PBEsol on rescaled r2SCAN geometries gives a free-standing 0.5 nm thick (010) film of NiSi (Pnma) (3 atomic layers, 300 K, current along [001]) (remark: not checked against measurements) a ballistic conductance per width of 4.64 G₀/nm, a ballistic conductance per cross-sectional area of 0.720 ×10¹⁵ S/m², a ratio to the bulk's ballistic conductance per area of 1.41 and a ratio to the bulk's conductivity (at the same constant relaxation time) of 1.12.
rev-vdW-DF2 gives loss of one Br atom from adsorbed SiBrI to the surface, forming SiI* and Br*, on Si-terminated NbSi2(10-12) a Br-Si distance in the transition state (breaking bond) of 2.55 Å, a magnitude of the transition state's imaginary frequency (rigid slab) of 28 cm-1, a net Bader charge on the adsorbate in the transition state of -0.39 e and a zero-point correction to the forward barrier of -0.01 eV.
binary-encounter-Bethe (BEB) theory on Hartree-Fock orbitals with an ωB97M-V threshold gives gaseous Ru(acac)(CO) (name: (acetylacetonato)(carbonyl)ruthenium) (remark: not checked against measurements; Hartree-Fock's electronic state may differ from DFT's) a peak total electron-impact ionization cross section of 21.8 Å² and an electron energy at the peak of the ionization cross section of 84 eV.
r2SCAN on r2SCAN+rVV10 geometries predicts that a Y atom (bonded to 15 C, and to O of the surface) of intact adsorbed Y(MeCp)3 on α-cristobalite SiO2(101) with 4.9 single silanols per nm² (coverage 0.61 per nm²) has a Bader charge of Y (ground state) of 1.98 e, a Bader charge of Y (with the core hole, counting its charge) of 2.04 e and an adsorbate's gain of Bader electrons with the core hole (which overstates the charge transfer) of 0.09.
ωB97M-V//PBE0-D3(BJ) gives the gas-phase reaction NiCl2(AsH3) → NiCl2 + AsH3 (remark: this method missed its lab check) a bond dissociation enthalpy at 298 K of 59.2 kJ/mol, a Gibbs energy of reaction at 298 K and 1 bar of 28 kJ/mol, a Gibbs energy of reaction at 500 K and 1 bar of 5 kJ/mol and a Gibbs energy of reaction at 700 K and 1 bar of -18 kJ/mol.
RPBE//rev-vdW-DF2 gives the reaction RuO(EtCp)* → Ru(EtCp)* + O* on Ru(0001) an activation barrier from the adsorbed reactant of 0.11 eV.
r2SCAN + T-matrix and Boltzmann transport gives a phosphorus dopant on a silicon site (P_Si) in β-Si3N4 (+1 charge state, 1 × 10²⁰ defects per cm³, excluding phonon scattering by free carriers) (remark: this method missed its lab check on dopants that give free carriers; this method makes the pure crystal's conductivity far too high) a mean phonon-defect scattering rate from the mass change alone (2 THz) of 0.0014 ns⁻¹, a mean phonon-defect scattering rate from the mass change alone (3 THz) of 0.0095 ns⁻¹, a mean phonon-defect scattering rate from the mass change alone (4 THz) of 0.024 ns⁻¹, a mean phonon-defect scattering rate from the mass change alone (6 THz) of 0.18 ns⁻¹, a mean phonon-defect scattering rate from the mass change alone (8 THz) of 0.63 ns⁻¹ and a mean phonon-defect scattering rate from the mass change alone (12 THz) of 0.78 ns⁻¹.
DLPNO-CCSD(T)/CBS//B3LYP-D4 plus ωB97M-V/SMD solvation predicts that the aqueous cleavage of the Si-O bond of SiH2(OH)-OSiH3 (a cluster model of hydrogen silsesquioxane) by HF2⁻ (3 further explicit waters, etchant at 1 mol/L, associative path) (remark: this method missed its lab check; the change with temperature is unreliable) has a log10 of the Eyring rate per bond in s⁻¹ (80 °C, 1 mol/L of etchant) of 4.6.
HSE06+rVV10 on r2SCAN+rVV10 geometries gives a lone Li atom on free-standing graphene with a V3 trivacancy (remark: not checked against measurements; leaving the opening costs more) a barrier to pass through the sheet from where it lands of 0.33 eV.
ωB97M-V//PBE0-D3(BJ) predicts that the gas-phase reaction Zr(tBu)(NMe2)3 → Zr(NMe2)3 + tBu (remark: not checked against measurements) has a bond dissociation enthalpy at 298 K of 262.8 kJ/mol, a Gibbs energy of reaction at 298 K and 1 bar of 202 kJ/mol, a Gibbs energy of reaction at 500 K and 1 bar of 161 kJ/mol and a Gibbs energy of reaction at 700 K and 1 bar of 120 kJ/mol.
a collision-limit estimate on r2SCAN-D4//PBE0-D3(BJ) with Lindemann falloff predicts that the gas-phase reaction MoH2(EtCp)2 → MoH2(EtCp) + EtCp (remark: not checked against measurements; a ground state's spin is unsure; the products need a change of spin) has a log10 of an upper bound on the rate constant in s⁻¹ (300 °C, in 100 Pa of N2) of -18.6.
ωB97M-V/SMD//B3LYP-D4 predicts that the third transition state in the aqueous cleavage of the Si-N bond of Si(NH2)F2-NHSiH3 (a cluster model of silicon nitride) by water (3 further explicit waters, in pure water, associative path; at this point: 2 H transfers) has a Si-N Wiberg bond order (bond to the leaving group) of 0.77, an intrinsic atomic orbital charge on the central Si of 1.88 e and an intrinsic atomic orbital charge on the leaving N of -1.19 e.
r2SCAN+rVV10 gives tetragonal MoSi2 a change in relaxed volume from rev-vdW-DF2's of -1.9 %.
RPBE ΔSCF on r2SCAN+rVV10 geometries gives a C atom (bonded to 3 H and Ga) of intact adsorbed GaMe3 on clean (001) face of TiSi2 in the C54 structure (surface coverage 0.64 nm⁻²) (remark: its lab check passed, but had no case like this; the thin slab distorts; the surface is metastable, as it has a lower form; at best metastable, as a reacted form is lower) a core-level C 1s binding energy (from the Fermi level, calibrated to one measured line) of 283.59 eV.
scalar-relativistic Hartree-Fock gives an isolated pair of neutral In and Pb atoms (lowest electronic state found, relative to the separate atoms) (remark: not checked against measurements) an interaction energy (0.9 Å apart) of 552.0 eV, an interaction energy (1 Å apart) of 355.2 eV and an interaction energy (1.1 Å apart) of 230.8 eV.
r2SCAN + Boltzmann transport predicts that CsCl-type RuAl(110) with one S adatom per surface cell (periodic surface cell of 101 Å²) (remark: this method missed its lab check on pure metals) has a diffuseness 1 - p of electron scattering (share of drift momentum lost, 0 if specular) of 0.603, an added resistivity times thickness per surface of a thick film (averaged over current directions) of 6.57 μΩ cm nm, an added resistivity times thickness per surface of a thick film (current along [001]) of 2.57 μΩ cm nm, an added resistivity times thickness per surface of a thick film (current along [1-10]) of 10.57 μΩ cm nm, a diffuse-scattering cross-section per defect of 19.2 Å² and a rise in resistivity times thickness over the clean surface's, scaled to one defect per nm² of 2.10 μΩ cm nm.
PBEsol on HSE06 geometries gives a silver dopant on a gallium site (Ag_Ga) in ZnGaInO4 (P2/m) (Ga and Zn ordered in rows, charge -1, spin 1/2, about Cs symmetry, nucleus: In with 6 O at 2.16 to 2.23 Å, 3.68 Å from the atom with the most spin) (remark: the isotropic part lacks core polarization) an isotropic ¹¹⁵In hyperfine coupling a of -14.2 MHz and an axial ¹¹⁵In hyperfine coupling b (A∥ = a + 2b) of 0.94 MHz.
LAK predicts that Pd9Zr5P7 (Amm2) (at the r2SCAN equilibrium geometry, lattice constants ordered a < c < b) has a ballistic conductance per area (across the (111) plane) of 0.151 ×10¹⁵ S/m².
rev-vdW-DF2//r2SCAN+rVV10 predicts that the removal of one surface atom as GeF4(g) on initially bare Si0.5Ge0.5(100), with buckled dimers (p(2×2)), after adsorbing 6.5 F per nm² (1.23 nm² supercell) (remark: not checked against measurements; a rebuilt layer, which a real surface needn't reach; an upper bound; one random arrangement of the alloy) has a removal energy (at the easiest site found, with any ligands taken from the surface) of 5.85 eV.
LAK + Boltzmann transport with a constant mean free path predicts that Pd2In (Pnma) (r2SCAN structure, axes b < a < c) (remark: the same calculation in r2SCAN missed its lab check; the mean Hall coefficient's sign depends on the scattering that is assumed; so anisotropic that a polycrystal's value can lie far from the mean) has an apparent carrier density from the size of the mean Hall coefficient at 295 K of 13.7 ×10²² cm⁻³ and a Hall mobility at 295 K per nm of mean free path of 0.361 cm²/(V s).
ωB97X-D3(BJ) predicts that gaseous IrCl4 (name: iridium tetrachloride) has a Ir-Cl distance (center to ligand) of 2.214 Å, a smallest Cl-Ir-Cl angle of 90 degrees and a largest Cl-Ir-Cl angle of 180 degrees.
HSE06 on r2SCAN geometries gives an O atom (bonded to 3 Ga; 2.89 Å from the defect) at interstitial H (charge +1; as a hydroxyl; nearest metals Ga at 2.4 Å, Ga at 2.7 Å, In at 2.7 Å, Zn at 2.8 Å and Ga at 2.9 Å) in amorphous In-Ga-Zn oxide (In:Ga:Zn = 2:3:1) (remark: such values missed their lab check; a learned potential made the glass) a quadrupole coupling C_Q of ¹⁷O of 5.02 MHz.
r2SCAN+rVV10 predicts that SiCl4 adsorbed on AlN(0001), with OH on three in four of the top Al atoms and H2O on the rest (coverage 1.00 per nm², intact) (remark: partly dissociated, with a bond stretched by over 18%; the slab has an unscreened polarization field; the surface is metastable, as it has a lower form; a bond of the surface opens) has a shortest bond from adsorbate Si to surface O of 1.61 Å, a shortest hydrogen bond (O-H···Cl, from the surface's H to the acceptor) of 1.89 Å and a largest change in Si-Cl bond length on adsorption of 0.365 Å.
PBE0-D3(BJ) gives gaseous Zr(OMe)4(PMe3) a dipole moment of 3.06 D, a HOMO energy of -6.57 eV, a calculated HOMO-LUMO gap of 6.22 eV, a zero-point energy of 730.5 kJ/mol, a standard entropy at 298 K of 700 J/(mol K) and a harmonic wavenumber of the strongest infrared band of 1215 cm-1.